Relaxed structures from a DFT study of a Ge vacancy near the interface of HfO2 on Ge(001)

They can include metastable forms and reference structures, such as a clean host or a free molecule. Learned potentials proposed many of the starting structures, and made any amorphous part.

A periodic cell (Ge87H4Hf37O86, charge -1, net moment 1 μB), relaxed in r2SCAN:
214
Lattice="11.3521 0 0 0 11.3521 0 -0.0988 -0.4446 27.7928" pbc="T T T"
Ge 0.32 2.474 0.501
Ge 8.121 5.534 0.518
Ge 5.836 7.955 0.5
Ge 11.07 8.781 0.453
Ge 2.633 0.092 0.596
Ge 5.077 3.242 0.646
Ge 3.263 5.011 0.705
Ge 8.766 11.283 0.696
Ge 9.804 7.023 1.676
Ge 7.059 9.78 1.722
Ge 4.189 1.384 1.942
Ge 1.439 4.08 1.993
Ge 6.909 4.091 2.027
Ge 4.193 6.897 1.964
Ge 1.28 9.917 1.96
Ge 10.075 1.384 2.081
Ge 11.262 5.605 3.173
Ge 5.648 11.217 3.203
Ge 2.751 8.419 3.266
Ge 8.467 8.409 3.257
Ge 8.473 2.743 3.353
Ge 2.765 2.659 3.479
Ge 5.631 5.59 3.474
Ge -0.005 11.252 3.533
Ge 7.063 1.246 4.702
Ge 9.893 4.213 4.717
Ge 1.334 6.971 4.671
Ge 4.219 9.833 4.679
Ge 4.201 4.128 4.821
Ge 7.079 7.038 4.783
Ge 9.85 9.793 4.787
Ge 1.403 1.297 4.933
Ge 2.751 5.572 6.146
Ge 5.662 2.679 6.154
Ge 11.29 2.779 6.2
Ge 8.502 5.61 6.18
Ge 5.614 8.435 6.155
Ge 11.307 8.367 6.15
Ge 2.86 11.205 6.227
Ge 8.452 11.244 6.191
Ge 7.079 4.128 7.548
Ge 4.271 1.299 7.637
Ge 9.89 1.325 7.612
Ge 1.38 4.173 7.621
Ge 4.162 7 7.556
Ge 9.923 6.978 7.632
Ge 1.401 9.77 7.569
Ge 7.04 9.829 7.593
Ge 5.588 5.53 8.91
Ge 2.803 2.722 9.025
Ge 8.523 2.804 9.043
Ge 8.524 8.473 8.998
Ge 11.301 11.159 8.972
Ge 5.666 -0.129 9.058
Ge 0.072 5.65 9.068
Ge 2.731 8.338 9.053
Ge 7.021 6.973 10.235
Ge 1.39 1.221 10.376
Ge 7.141 1.307 10.404
Ge 4.184 4.199 10.449
Ge 4.154 9.816 10.409
Ge 10.016 4.221 10.467
Ge 10.13 9.622 10.518
Ge 1.181 7.215 10.647
Ge 8.526 5.764 11.731
Ge 5.606 8.329 11.701
Ge 8.709 -0.082 11.764
Ge 0.014 2.615 11.829
Ge 5.657 2.702 11.787
Ge 2.727 5.651 11.927
Ge 2.722 11.147 11.903
Ge 7.282 9.684 12.901
Ge 7.297 4.06 12.982
Ge 4.318 1.182 13.182
Ge 1.45 3.998 13.264
Ge 4.262 6.988 13.334
Ge 1.266 9.627 13.323
Ge 10.055 1.198 13.422
Ge 8.728 7.678 13.452
Ge 6.097 5.659 14.281
O 7.201 7.149 14.416
Ge 5.826 11.004 14.398
Ge 9.008 3.15 14.479
Ge 3.226 8.849 14.627
Ge 2.764 2.415 14.675
Ge 10.992 4.561 14.766
Ge 0.372 -0.001 14.936
Ge 10.381 6.853 15.166
O 4.575 10.003 15.246
H 6.553 0.407 15.541
O 1.56 1.321 15.567
O 0.425 7.607 15.926
O 6.36 5.39 16.035
H 0.094 4.037 16.136
O 3.478 2.847 16.218
O 8.366 3.125 16.151
O 2.895 8.486 16.331
O 7.866 9.254 16.256
O 3.115 5.65 16.425
O 9.093 6.534 16.432
O 10.916 10.941 16.442
Hf 7.01 7.543 16.529
O 5.298 8.091 17.179
Hf 1.878 6.967 17.286
O 4.399 0.57 17.358
Hf 7.238 4.118 17.442
Hf 4.206 9.81 17.475
O 2.205 10.688 17.465
O 8.201 0.572 17.616
O 5.632 2.973 17.565
Hf 2.485 1.333 17.665
Hf 3.875 4.367 17.696
Hf 6.263 1.099 18.039
O 0.212 5.882 17.954
Hf 8.283 9.894 18.117
O 2.085 3.327 18.172
O 10.163 8.678 18.176
Hf 0.38 10.081 18.162
O 6.17 10.355 18.248
Hf 9.793 6.76 18.355
O 5.615 5.415 18.478
O 7.762 7.756 18.493
O 0.503 1.096 18.599
Hf 9.771 1.548 18.663
O 8.266 5.32 18.697
O 1.672 8.377 18.803
O 10.433 3.522 18.94
O 2.685 5.696 18.934
O 7.981 2.746 19
O 9.882 10.869 19.129
Hf 0.848 4.4 19.286
O 3.958 9.84 19.499
Hf 6.631 6.497 19.734
O 2.904 1.157 19.795
O 5.752 0.998 19.925
O 4.123 3.758 19.965
O 0.816 10.382 20.092
O 7.708 10.155 20.158
O 10.107 6.123 20.276
Hf 8.989 4.107 20.401
O 5.895 8.19 20.45
Hf 5.723 10.272 20.567
O 10.02 1.492 20.712
Hf 2.423 9.157 20.694
Hf 1.115 0.958 20.813
O 1.202 2.999 20.802
Hf 3.325 5.465 20.887
Hf 4.408 2.099 20.974
O 1.153 5.53 21.054
O 7.697 5.501 21.118
Hf 9.39 10.567 21.168
O 3.293 7.404 21.3
O 5.273 5.826 21.471
O 10.359 3.973 21.924
O 9.482 8.654 21.911
O 7.979 3.143 21.997
Hf 10.942 6.793 21.996
O 4.157 9.62 21.997
O 0.862 8.355 22.078
O 2.013 10.858 22.073
O 5.36 0.418 22.299
O 10.894 -0.149 22.412
O 8.26 0.333 22.434
O 3.067 1.795 22.447
Hf 5.115 7.813 22.355
O 5.254 3.216 22.618
Hf 0.932 3.958 22.632
O 2.953 4.497 22.616
Hf 6.704 4.605 22.664
O 6.706 9.311 22.684
Hf 9.585 2.002 22.793
Hf 3.597 -0.067 23.347
O 0.309 2.085 23.344
O 9.432 6.451 23.335
O 6.712 6.791 23.303
Hf 0.598 9.854 23.448
O 0.564 5.781 23.55
Hf 8.304 8.228 23.622
Hf 6.709 -0.155 23.818
Hf 3.753 3.311 24.047
O 4.552 7.537 24.288
O 2.444 9.836 24.288
O 9.427 3.43 24.432
O 10.335 9.015 24.438
O 7.231 4.709 24.606
O 9.463 0.98 24.658
O 1.733 3.719 24.7
O 4.968 10.479 24.669
O 3.021 1.44 24.91
O 6.859 1.595 24.886
O 7.983 9.932 24.854
O 4.683 4.786 24.983
Hf 9.214 5.418 25.067
O 0.341 -0.193 25.155
Hf 1.027 1.719 25.239
Hf 5.992 6.346 25.264
O 8.034 7.081 25.448
Hf 1.335 5.731 25.498
Hf 3.61 8.853 25.591
Hf 9.755 10.572 25.598
O 2.135 7.509 25.712
Hf 8.426 2.298 25.8
O 10.86 5.755 26.148
O 10.997 2.396 26.655
O 5.175 7.828 26.657
O 8.521 4.144 26.893
H 0.311 7.995 26.939
O 8.552 0.512 27.019
H 5.442 2.402 27.026
O 2.38 4.939 27.005
O 3.287 9.986 27.21
O 1.509 0.933 27.56
O 6.655 6.068 27.583
O 9.858 9.708 27.579

A periodic cell (Ge87H4Hf37O86, charge -1, net moment 1 μB), relaxed in r2SCAN:
214
Lattice="11.3521 0 0 0 11.3521 0 -0.0988 -0.4446 27.7928" pbc="T T T"
Ge 0.317 2.395 0.474
Ge 8.128 5.482 0.536
Ge 5.843 7.915 0.497
Ge 11.11 8.699 0.475
Ge 2.62 0.007 0.633
Ge 5.085 3.184 0.63
Ge 3.264 4.942 0.619
Ge 8.816 11.203 0.696
Ge 9.809 6.973 1.69
Ge 7.071 9.741 1.713
Ge 4.184 1.338 1.933
Ge 1.434 4.044 1.935
Ge 4.167 6.847 1.914
Ge 6.9 4.043 2.029
Ge 1.286 9.85 2.003
Ge 10.074 1.349 2.082
Ge 11.277 5.559 3.164
Ge 5.657 11.189 3.194
Ge 2.765 8.364 3.276
Ge 8.466 8.371 3.252
Ge 2.759 2.638 3.445
Ge 8.471 2.703 3.352
Ge 5.607 5.559 3.443
Ge -0.002 11.226 3.536
Ge 7.055 1.225 4.702
Ge 9.893 4.184 4.707
Ge 1.339 6.934 4.676
Ge 4.228 9.807 4.676
Ge 4.186 4.103 4.799
Ge 7.055 7.008 4.763
Ge 9.847 9.763 4.769
Ge 1.409 1.286 4.918
Ge 5.655 2.677 6.143
Ge 2.761 5.55 6.149
Ge 11.305 8.351 6.138
Ge 11.297 2.764 6.195
Ge 8.485 5.589 6.156
Ge 5.62 8.419 6.163
Ge 2.869 11.2 6.215
Ge 8.448 11.207 6.17
Ge 7.059 4.136 7.545
Ge 4.277 1.301 7.628
Ge 9.864 1.306 7.568
Ge 1.384 4.169 7.616
Ge 4.168 6.986 7.562
Ge 9.899 6.972 7.601
Ge 1.393 9.772 7.55
Ge 7.041 9.83 7.603
Ge 2.826 2.744 9.019
Ge 8.493 2.758 8.995
Ge 0.003 5.616 9.039
Ge 5.623 5.575 8.957
Ge 2.72 8.346 9.036
Ge 8.519 8.452 9.012
Ge 11.309 11.193 8.954
Ge 5.668 -0.123 9.066
Ge 1.393 1.258 10.343
Ge 7.061 7.007 10.34
Ge 7.141 1.312 10.424
Ge 4.2 4.233 10.446
Ge 9.938 4.17 10.401
Ge 4.167 9.801 10.385
Ge 10.071 9.702 10.492
Ge 1.13 7.189 10.571
Ge 0.023 2.687 11.767
Ge 5.673 2.745 11.845
Ge 8.56 5.701 11.759
Ge 5.611 8.385 11.766
Ge 2.711 11.159 11.813
Ge 8.693 -0.038 11.91
Ge 2.673 5.686 11.908
Ge 7.042 9.948 13.05
Ge 4.119 1.326 13.094
Ge 7.274 4.112 13.109
Ge 10.071 7.121 13.203
Ge 1.319 4.138 13.254
Ge 4.149 7.068 13.301
Ge 1.246 9.751 13.276
Ge 10.146 1.352 13.438
Ge 5.896 5.696 14.277
Ge 5.529 -0.094 14.435
Ge 10.811 5.147 14.459
Ge 8.259 8.415 14.492
Ge 2.719 2.623 14.629
Ge 9.13 3.317 14.56
Ge 3.14 8.93 14.646
O 6.851 7.241 14.679
Ge 0.539 0.16 14.917
O 4.438 10.104 15.305
H 6.334 0.623 15.536
O 1.686 1.468 15.653
O 3.887 3.281 15.701
H 11.291 5.384 15.88
O 5.907 5.286 16.015
O 8.076 8.881 16.228
O 8.722 3.078 16.273
O 3.057 5.821 16.267
O 2.641 8.569 16.281
O 11.068 10.897 16.325
O 8.522 6.002 16.666
Hf 6.663 7.179 16.824
O 0.001 7.98 17.032
O 5.061 8.153 17.213
Hf 4.084 4.527 17.342
O 4.359 0.677 17.447
Hf 7.532 4.236 17.437
Hf 1.879 6.974 17.409
O 8.1 0.594 17.517
O 5.818 3.107 17.506
Hf 4.118 9.879 17.589
O 2.153 10.673 17.61
Hf 2.425 1.289 17.941
O 2.368 3.342 17.902
O 0.318 5.688 17.876
Hf 0.32 9.782 17.975
Hf 6.253 1.227 18.074
Hf 8.163 9.917 18.107
Hf 9.887 6.769 18.166
O 6.178 10.383 18.196
O 5.869 5.701 18.341
O 7.691 7.791 18.509
Hf 9.748 1.607 18.569
O 0.509 1.313 18.676
O 9.932 10.912 18.705
O 2.881 5.67 18.806
O 10.493 3.554 18.902
O 8.335 5.307 18.94
O 1.93 8.369 18.894
O 8.041 2.77 18.964
O 9.99 8.637 19.029
Hf 1.02 4.247 19.135
O 4.064 9.931 19.62
O 2.858 1.106 19.927
Hf 6.817 6.517 19.908
O 5.818 0.991 19.983
O 4.255 3.718 19.986
O 0.624 10.302 20.025
O 10.258 6.15 20.083
O 7.902 10.227 20.157
Hf 9.149 4.146 20.426
O 6.011 8.227 20.533
O 10.048 1.523 20.645
O 1.222 2.935 20.743
Hf 2.46 9.15 20.72
Hf 9.836 9.938 20.706
Hf 5.857 10.293 20.719
Hf 3.423 5.434 20.798
Hf 0.895 0.928 20.864
O 1.32 5.424 20.876
Hf 4.436 2.07 21.024
O 7.893 5.542 21.305
O 3.354 7.389 21.273
O 5.387 5.81 21.432
O 9.413 8.34 21.85
O 10.493 4.377 21.923
Hf 10.899 6.624 21.926
O 8.106 3.131 21.982
O 0.79 8.308 21.96
O 4.152 9.589 22.062
O 1.926 10.851 22.072
O 10.723 10.977 22.254
O 5.332 0.366 22.36
Hf 5.119 7.791 22.386
O 3.133 1.788 22.531
Hf 1.005 3.945 22.519
O 8.082 0.34 22.556
O 3.043 4.464 22.564
Hf 9.438 1.707 22.689
O 5.326 3.16 22.66
Hf 6.782 4.551 22.691
O 6.692 9.291 22.737
O 0.295 1.944 23.047
O 6.717 6.754 23.347
Hf 3.553 -0.122 23.376
O 9.515 6.399 23.442
Hf 0.581 9.745 23.39
O 0.774 5.83 23.459
Hf 8.329 8.156 23.657
Hf 6.698 -0.197 23.912
Hf 3.738 3.261 24.029
O 2.43 9.666 24.216
O 4.545 7.482 24.308
O 9.497 3.361 24.425
O 10.317 8.934 24.392
O 1.654 3.634 24.569
O 7.256 4.652 24.63
O 9.619 0.911 24.672
O 4.887 10.461 24.738
O 2.857 1.359 24.918
O 8.004 9.874 24.901
O 6.965 1.524 25.006
Hf 0.867 1.67 25.029
O 4.69 4.74 24.976
O 0.383 -0.316 25.079
Hf 9.236 5.343 25.097
Hf 5.996 6.289 25.273
Hf 1.38 5.683 25.412
O 8.047 7.019 25.483
Hf 3.604 8.807 25.603
Hf 9.797 10.479 25.598
Hf 8.575 2.244 25.825
O 2.161 7.435 25.817
O 10.929 5.677 26.107
O 10.978 2.287 26.627
O 5.204 7.794 26.656
O 8.568 4.079 26.938
O 2.437 4.735 26.871
O 8.644 0.419 27.025
H 5.47 2.334 27.023
H 0.39 7.888 26.987
O 3.276 9.91 27.246
O 1.434 0.775 27.633
O 6.659 6.012 27.61
O 9.909 9.617 27.597

A periodic cell (Ge87H4Hf37O86), relaxed in r2SCAN:
214
Lattice="11.3521 0 0 0 11.3521 0 -0.0988 -0.4446 27.7928" pbc="T T T"
Ge 11.088 8.783 0.438
Ge 0.359 2.463 0.481
Ge 8.162 5.522 0.523
Ge 5.869 7.944 0.5
Ge 2.666 0.074 0.595
Ge 5.12 3.23 0.641
Ge 3.312 5.001 0.663
Ge 8.777 11.302 0.684
Ge 9.829 7.022 1.666
Ge 7.086 9.779 1.71
Ge 4.215 1.377 1.93
Ge 1.471 4.089 1.95
Ge 6.94 4.086 2.028
Ge 4.215 6.886 1.95
Ge 1.305 9.904 1.952
Ge 10.102 1.388 2.067
Ge 11.291 5.599 3.151
Ge 8.487 8.399 3.241
Ge 5.671 11.211 3.189
Ge 8.5 2.734 3.348
Ge 2.776 8.407 3.257
Ge 2.787 2.665 3.447
Ge 5.646 5.58 3.463
Ge 0.013 11.245 3.516
Ge 7.08 1.24 4.689
Ge 9.917 4.212 4.699
Ge 1.36 6.958 4.66
Ge 4.245 9.829 4.666
Ge 4.219 4.115 4.807
Ge 7.093 7.029 4.765
Ge 9.87 9.774 4.763
Ge 1.425 1.303 4.902
Ge 5.686 2.68 6.145
Ge 2.775 5.555 6.139
Ge 5.635 8.426 6.148
Ge 11.326 8.355 6.134
Ge 11.305 2.772 6.181
Ge 8.508 5.596 6.159
Ge 2.887 11.216 6.198
Ge 8.457 11.208 6.162
Ge 4.201 6.974 7.542
Ge 1.425 9.778 7.528
Ge 4.297 1.298 7.622
Ge 9.868 1.309 7.551
Ge 7.089 4.13 7.551
Ge 1.395 4.163 7.606
Ge 9.925 6.967 7.602
Ge 7.05 9.821 7.603
Ge 11.317 11.184 8.91
Ge 2.83 2.722 9.01
Ge 8.524 2.755 9.011
Ge 0 5.579 9.044
Ge 5.653 5.572 8.952
Ge 2.759 8.341 9.003
Ge 8.514 8.416 9.007
Ge 5.666 -0.139 9.072
Ge 1.386 1.219 10.334
Ge 7.147 1.289 10.413
Ge 4.204 4.218 10.412
Ge 7.143 6.911 10.37
Ge 10.101 9.68 10.426
Ge 4.184 9.757 10.415
Ge 9.93 4.172 10.459
Ge 1.181 7.178 10.5
Ge 5.686 8.341 11.733
Ge 0.057 2.662 11.764
Ge 5.615 2.69 11.815
Ge 2.634 11.066 11.829
Ge 8.724 -0.082 11.862
Ge 2.708 5.693 11.889
Ge 8.723 5.776 11.904
Ge 7.268 4.103 12.959
Ge 7.147 9.851 13.035
Ge 4.087 1.253 13.155
Ge 1.349 4.145 13.238
Ge 4.257 7.021 13.27
Ge 10.097 1.359 13.405
Ge 1.261 9.709 13.572
Ge 6.019 5.66 14.258
Ge 5.618 -0.161 14.385
Ge 9.032 3.33 14.466
Ge 10.829 5.12 14.455
Ge 10.944 7.679 14.572
Ge 8.387 8.427 14.602
Ge 2.641 2.562 14.687
O 7.012 7.168 14.681
Ge 3.259 8.805 14.677
Ge 0.271 0.15 15.01
O 4.517 10.041 15.256
H 6.384 0.572 15.511
O 1.49 1.42 15.606
H -0.02 4.927 15.895
O 5.974 5.212 15.989
O 3.552 2.873 16.143
O 0.363 7.81 16.142
O 8.595 3.044 16.169
O 7.88 8.897 16.271
O 3.1 5.66 16.359
O 2.874 8.481 16.352
O 10.844 10.987 16.494
O 8.543 5.928 16.692
Hf 6.673 7.134 16.823
Hf 1.903 6.935 17.33
O 5.136 8.117 17.29
O 4.404 0.628 17.405
Hf 7.468 4.156 17.396
O 5.771 3.034 17.525
Hf 4.163 9.87 17.512
O 2.17 10.699 17.45
O 8.218 0.45 17.552
Hf 4.008 4.4 17.573
Hf 2.496 1.35 17.705
O 0.231 5.839 17.921
Hf 6.332 1.138 18.03
O 2.165 3.357 18.113
O 10.089 8.572 18.142
Hf 0.363 9.963 18.145
Hf 9.713 6.608 18.247
Hf 8.258 9.796 18.157
O 6.174 10.343 18.189
O 5.807 5.635 18.345
O 0.519 1.105 18.623
Hf 9.794 1.477 18.59
O 7.724 7.679 18.588
O 1.698 8.347 18.827
O 8.015 2.63 18.915
O 10.444 3.483 18.921
O 2.782 5.696 18.879
O 8.252 5.172 18.968
O 9.884 10.79 19.108
Hf 0.867 4.353 19.24
O 3.958 9.861 19.532
O 2.913 1.157 19.783
O 5.788 0.975 19.91
O 4.256 3.77 19.879
Hf 6.733 6.422 19.925
O 7.711 10.12 20.142
O 0.823 10.339 20.051
O 10.143 6.15 20.211
Hf 9.018 3.969 20.466
O 5.944 8.157 20.507
Hf 5.724 10.243 20.582
O 10.009 1.48 20.675
Hf 2.43 9.12 20.715
Hf 1.091 0.927 20.78
O 1.228 2.964 20.769
Hf 3.37 5.442 20.835
Hf 4.443 2.096 20.921
O 1.2 5.494 20.991
Hf 9.402 10.512 21.165
O 7.812 5.416 21.315
O 3.332 7.365 21.304
O 5.331 5.78 21.483
O 10.407 3.965 21.935
Hf 10.956 6.761 21.945
O 9.495 8.622 21.91
O 4.173 9.571 22.017
O 2.029 10.835 22.043
O 8.008 3.031 22.057
O 0.874 8.336 22.069
O 5.396 0.355 22.272
O 10.919 -0.149 22.372
O 8.294 0.257 22.442
O 3.131 1.764 22.432
Hf 5.136 7.776 22.394
O 3.01 4.431 22.537
O 5.303 3.142 22.565
Hf 0.985 3.936 22.601
O 6.733 9.261 22.729
Hf 9.639 1.932 22.804
Hf 6.736 4.522 22.766
Hf 3.624 -0.098 23.322
O 0.362 2.057 23.32
O 9.511 6.451 23.363
O 6.745 6.744 23.354
Hf 0.617 9.846 23.44
O 0.641 5.765 23.508
Hf 8.347 8.203 23.657
Hf 6.733 -0.192 23.823
Hf 3.797 3.251 23.989
O 4.573 7.502 24.318
O 2.458 9.817 24.278
O 9.503 3.406 24.432
O 10.351 9.025 24.432
O 9.457 0.967 24.657
O 1.797 3.698 24.652
O 7.327 4.643 24.694
O 4.983 10.456 24.665
O 4.806 4.75 24.826
O 3.062 1.409 24.894
O 6.855 1.588 24.855
O 8.002 9.91 24.889
O 0.357 -0.191 25.13
Hf 9.301 5.396 25.076
Hf 1.077 1.71 25.219
Hf 6.048 6.32 25.289
Hf 1.407 5.722 25.453
O 8.097 7.048 25.469
Hf 3.641 8.847 25.589
Hf 9.774 10.576 25.605
O 2.158 7.51 25.718
Hf 8.41 2.324 25.766
O 10.953 5.722 26.148
O 11.066 2.395 26.635
O 5.212 7.813 26.658
O 8.606 4.118 26.931
O 2.529 4.909 26.913
H 0.314 7.995 26.916
O 8.564 0.534 27.012
H 5.491 2.395 27.02
O 3.33 9.965 27.22
O 1.541 0.904 27.557
O 6.683 6.045 27.586
O 9.88 9.722 27.585

A periodic cell (Ge87H4Hf37O86), relaxed in r2SCAN:
214
Lattice="11.3521 0 0 0 11.3521 0 -0.0988 -0.4446 27.7928" pbc="T T T"
Ge 0.331 2.458 0.507
Ge 8.141 5.523 0.526
Ge 5.862 7.939 0.513
Ge 11.097 8.758 0.468
Ge 2.63 0.089 0.613
Ge 5.088 3.23 0.628
Ge 3.27 4.995 0.667
Ge 8.805 11.249 0.694
Ge 9.819 7.013 1.684
Ge 7.08 9.772 1.719
Ge 4.199 1.383 1.938
Ge 4.194 6.883 1.944
Ge 1.451 4.082 1.977
Ge 6.917 4.075 2.018
Ge 1.29 9.91 1.976
Ge 10.088 1.369 2.084
Ge 11.277 5.597 3.169
Ge 5.666 11.214 3.189
Ge 8.481 2.728 3.344
Ge 2.768 8.41 3.26
Ge 8.48 8.402 3.259
Ge 2.778 2.664 3.467
Ge 5.633 5.578 3.456
Ge 0.011 11.25 3.543
Ge 7.074 1.239 4.696
Ge 9.904 4.2 4.701
Ge 1.349 6.965 4.663
Ge 4.24 9.828 4.664
Ge 4.213 4.124 4.815
Ge 7.08 7.025 4.768
Ge 9.865 9.787 4.782
Ge 1.423 1.306 4.927
Ge 5.675 2.674 6.146
Ge 2.763 5.571 6.139
Ge 5.628 8.431 6.148
Ge 11.322 8.361 6.142
Ge 11.306 2.784 6.196
Ge 8.503 5.592 6.157
Ge 2.89 11.213 6.205
Ge 8.471 11.239 6.181
Ge 7.088 4.121 7.542
Ge 4.178 6.989 7.548
Ge 1.428 9.779 7.533
Ge 4.29 1.299 7.632
Ge 9.9 1.33 7.597
Ge 1.4 4.176 7.619
Ge 9.923 6.962 7.598
Ge 7.058 9.83 7.577
Ge 5.598 5.526 8.913
Ge -0.008 11.174 8.941
Ge 5.702 -0.126 9.046
Ge 2.814 2.721 9.021
Ge 8.544 2.807 9.04
Ge 2.768 8.378 9.03
Ge 8.518 8.432 8.973
Ge 0.049 5.642 9.057
Ge 7.026 6.958 10.248
Ge 1.411 1.224 10.377
Ge 7.193 1.288 10.393
Ge 4.185 4.2 10.443
Ge 10.154 9.603 10.414
Ge 4.2 9.827 10.397
Ge 10.018 4.219 10.481
Ge 1.215 7.219 10.57
Ge 8.526 5.755 11.748
Ge 5.612 8.319 11.707
Ge 8.755 -0.14 11.781
Ge 0.018 2.608 11.829
Ge 5.684 2.692 11.79
Ge 2.771 11.152 11.88
Ge 2.707 5.663 11.965
Ge 7.298 9.652 12.913
Ge 7.302 4.047 12.994
Ge 4.355 1.174 13.182
Ge 1.326 9.585 13.214
Ge 1.44 3.979 13.281
Ge 4.259 6.992 13.349
Ge 10.069 1.178 13.415
Ge 8.723 7.651 13.484
Ge 6.092 5.648 14.296
O 7.185 7.145 14.426
Ge 5.853 10.995 14.41
Ge 8.997 3.123 14.507
Ge 3.231 8.867 14.644
Ge 2.778 2.385 14.663
Ge 0.418 -0.078 14.848
Ge 10.986 4.521 14.799
Ge 10.372 6.816 15.182
O 4.592 10.004 15.246
H 6.584 0.401 15.542
O 1.598 1.233 15.485
O 0.446 7.549 15.883
O 6.334 5.399 16.045
O 3.417 2.854 16.224
O 8.326 3.124 16.158
H 0.097 4.006 16.169
O 2.873 8.523 16.341
O 7.832 9.274 16.275
O 11.002 10.644 16.272
O 3.092 5.678 16.437
O 9.078 6.548 16.442
Hf 6.982 7.564 16.549
O 5.273 8.112 17.197
Hf 1.859 6.996 17.302
O 4.396 0.592 17.352
Hf 7.205 4.127 17.462
Hf 4.196 9.852 17.495
O 2.22 10.705 17.502
O 8.204 0.589 17.631
O 5.595 2.989 17.572
Hf 2.424 1.357 17.675
Hf 3.841 4.385 17.706
O 0.186 5.916 17.972
Hf 6.248 1.117 18.052
Hf 8.269 9.911 18.143
O 0.35 1.131 18.195
O 2.048 3.361 18.177
O 10.148 8.703 18.197
Hf 0.364 10.145 18.151
O 6.166 10.377 18.277
Hf 9.767 6.792 18.367
O 5.585 5.433 18.479
O 7.737 7.778 18.505
Hf 9.778 1.561 18.686
O 8.229 5.347 18.701
O 1.617 8.435 18.826
O 2.656 5.73 18.941
O 7.941 2.772 19.019
O 10.398 3.541 18.984
O 9.882 10.882 19.147
Hf 0.815 4.419 19.294
O 3.958 9.869 19.515
Hf 6.595 6.517 19.739
O 2.816 1.215 19.791
O 5.71 1.017 19.935
O 4.091 3.794 19.969
O 0.89 10.599 20.066
O 7.716 10.184 20.19
O 10.05 6.141 20.284
Hf 8.937 4.146 20.4
O 5.888 8.211 20.47
Hf 5.726 10.293 20.59
Hf 2.396 9.217 20.679
O 10.123 1.449 20.77
O 1.197 3.047 20.81
Hf 4.336 2.109 20.936
Hf 3.281 5.505 20.892
Hf 1.132 1.012 21.122
O 7.635 5.511 21.131
O 1.105 5.568 21.06
Hf 9.422 10.584 21.188
O 3.272 7.447 21.288
O 5.224 5.842 21.488
O 10.308 3.99 21.921
O 9.462 8.642 21.914
O 7.94 3.153 22.004
Hf 10.886 6.836 21.985
O 0.84 8.367 22.022
O 4.165 9.647 22.005
O 2.02 10.804 22.166
O 5.359 0.445 22.331
O 2.983 1.747 22.397
Hf 5.084 7.832 22.363
O 10.927 -0.274 22.467
O 8.295 0.36 22.457
O 5.181 3.203 22.629
Hf 0.873 4.02 22.62
O 2.902 4.521 22.621
Hf 6.641 4.601 22.672
O 6.698 9.331 22.701
Hf 9.54 2.043 22.793
O 0.346 2.027 23.181
O 9.392 6.452 23.328
O 6.685 6.802 23.304
Hf 3.618 -0.08 23.39
Hf 0.64 9.757 23.503
O 0.53 5.843 23.559
Hf 8.282 8.233 23.62
Hf 6.715 -0.137 23.828
Hf 3.687 3.338 24.04
O 4.542 7.54 24.305
O 2.502 9.78 24.312
O 9.495 3.454 24.44
O 10.353 8.951 24.47
O 7.232 4.719 24.593
O 9.654 1.012 24.68
O 1.621 3.713 24.666
O 4.996 10.522 24.718
O 8.028 9.963 24.832
O 2.937 1.452 24.878
O 7.028 1.593 24.883
O 4.667 4.781 24.953
Hf 9.197 5.439 25.063
O 0.408 -0.268 25.188
Hf 0.927 1.692 25.163
Hf 5.99 6.347 25.258
Hf 1.297 5.728 25.5
O 8.01 7.098 25.451
Hf 3.611 8.819 25.645
Hf 9.798 10.543 25.595
Hf 8.569 2.286 25.849
O 2.128 7.49 25.763
O 10.835 5.763 26.17
O 10.966 2.365 26.667
O 5.197 7.812 26.672
O 8.537 4.144 26.893
O 8.612 0.476 27.016
H 5.454 2.382 27.011
O 2.387 4.876 26.956
H 0.365 7.963 26.973
O 3.3 9.973 27.248
O 1.499 0.913 27.574
O 6.676 6.055 27.599
O 9.888 9.672 27.578
